{"compound": "KRbMn₂F₆", "space_group": "Fm-3m", "system": "biaxially strained by +2.25% in the (001) plane", "method": "CHGNet 0.3.0+D3(BJ) (machine-learned potential)", "strain energy Es [meV/atom]": 5.413, "average of the two in-plane principal stresses (tension taken as positive) [GPa]": 2.387}
{"compound": "CuAu-ordered GaAlN₂", "system": "biaxially strained by -1% in the (001) plane", "method": "SCAN", "strain energy Es [meV/atom]": 3.036, "average of the two in-plane principal stresses (tension taken as positive) [GPa]": -2.798}
{"compound": "cubic Laves phase HfW₂", "system": "uniaxially strained by +1% along [111]", "method": "PET-OMat-S (machine-learned potential)", "strain energy Es [meV/atom]": 1.415, "longitudinal stress in uniaxial tension (+) or compression (−) [GPa]": 2.464}
{"compound": "Mg2PBr", "space_group": "R3m", "system": "-3% biaxial strain in the (11-20) plane, other dimensions held", "method": "SevenNet-0 (machine-learned potential)", "strain energy Es [meV/atom]": 9.375, "average of the two in-plane principal stresses (tension taken as positive) [GPa]": -1.967}
{"compound": "CuTe2Cl", "system": "sheet, +1.2% biaxial strain in its plane", "method": "PBEsol", "strain energy Es [meV/atom]": 0.812, "average in-plane stress (tensile positive) [N/m]": 0.293}
{"compound": "alpha-Ga4GeO8", "space_group": "C2/m", "system": "+2% biaxial strain in the (010) plane, other dimensions held", "method": "MACE-MPA-0 (machine-learned potential)", "strain energy Es [meV/atom]": 8.588, "average of the two in-plane principal stresses (tension taken as positive) [GPa]": 5.849}
{"compound": "BaSr₃F₈", "space_group": "R-3m", "system": "(0001) in-plane biaxial strain of +1%, no out-of-plane cell relaxation", "method": "PBEsol", "strain energy Es [meV/atom]": 1.017, "average of the two in-plane principal stresses (tension taken as positive) [GPa]": 1.491}
{"compound": "BaSrZr₂O₆", "space_group": "Amm2", "system": "biaxially strained by +1.5% in the (001) plane", "method": "SevenNet-l3i5 (machine-learned potential)", "strain energy Es [meV/atom]": 5.766, "average of the two in-plane principal stresses (tension taken as positive) [GPa]": 3.992}
{"compound": "Sn2SiGe3", "space_group": "P3m1", "system": "-1.5% biaxial strain in the (0001) plane", "method": "PBEsol", "strain energy Es [meV/atom]": 6.011, "average of the two in-plane principal stresses (tension taken as positive) [GPa]": -2.355}
{"compound": "Sc₂Ge₂Te₅", "space_group": "P-3m1", "system": "uniaxially strained by +3% along [1-100]", "method": "LDA", "remark": "doubtful: it includes the strain energy of another functional's geometry", "strain energy Es [meV/atom]": 12.62}
{"compound": "SrHfNi₂Sb₂", "space_group": "R3m", "system": "uniaxially strained by -1% along [1-100]", "method": "SevenNet-0 (machine-learned potential)", "strain energy Es [meV/atom]": 0.612, "longitudinal stress in uniaxial tension (+) or compression (−) [GPa]": -0.832}
{"compound": "alpha-cristobalite silica", "system": "biaxially strained by +1% in the (110) plane", "method": "non-SCC DFTB (tight binding)", "strain energy Es [meV/atom]": 0.356, "average of the two in-plane principal stresses (tension taken as positive) [GPa]": 0.426}
{"compound": "gamma-germanium nitride", "space_group": "Fd-3m", "system": "under uniaxial strain of +2% in the [110] direction, other dimensions fixed", "method": "PBE", "strain energy Es [meV/atom]": 5.278, "longitudinal stress in uniaxial tension (+) or compression (−) [GPa]": 8.800}
{"compound": "zinc-blende ZnS", "space_group": "F-43m", "system": "-1% biaxial strain in the (111) plane", "method": "PBE", "strain energy Es [meV/atom]": 2.095, "average of the two in-plane principal stresses (tension taken as positive) [GPa]": -1.521}
{"compound": "tetragonal perovskite potassium niobate", "system": "(001) in-plane biaxial strain of +2.25%, no out-of-plane cell relaxation", "method": "MACE-MPA-0 (machine-learned potential)", "strain energy Es [meV/atom]": 15.12, "average of the two in-plane principal stresses (tension taken as positive) [GPa]": 7.478}
{"compound": "Ba₂ZrTiO₆", "space_group": "P4/mmm", "system": "uniaxially strained by +3% along [001]", "method": "rigid-ion Morse (force field)", "strain energy Es [meV/atom]": 8.663, "longitudinal stress in uniaxial tension (+) or compression (−) [GPa]": 6.404}